DFT results

Crystal & Case & Theory & Remark & Reactive adsorption energy from the gas (negative if exothermic) [eV] \\
\hline
acetone adsorbed on amorphous SiO2 with 4.1 F per nm² & coverage 0.69 per nm², reacted: its O on 1 Si, 1 of its C on 1 O, inserted into a surface bond, and in the surface 1 Si-O bond opened & ωB97M-V//r²SCAN+rVV10 & not checked against measurements; one small patch, and a learned potential made the glass; the surface is metastable, as it has a lower form; other products may be lower & -1.02 \\
AlMe2Cl on Cl-terminated Si(100)-(2×1) with one Cl per dimer atom & coverage 0.85 per nm², reacted: split into AlCH3Cl2 (with Cl from the surface, unbound) and CH3 (on Si), 1 Al-C bond opened & rev-vdW-DF2//r²SCAN+rVV10 & not checked against measurements; counts from the monomer, though the vapour can be largely dimers; other products may be lower & -1.12 \\